the magnesium nickel palladium antimonide Mg3Ni2Pd4Sb3 (Imm2) was studied in DFT (r2SCAN), where its mean distance from Ni to its 8 nearest neighbours equals 2.742 Å.

Within DFT (r2SCAN), Al3 Cu3 Hf3 Ir2 Ni1 (Imm2) is found to have a mean distance from Ni to its 8 nearest neighbours of 2.640 Å.

YCo3NiSn (P2/m) was studied in DFT (r2SCAN), where its mean distance from Ni to its 8 nearest neighbours equals 2.480 Å and its mean distance from Co to its 8 nearest neighbours equals 2.550 Å.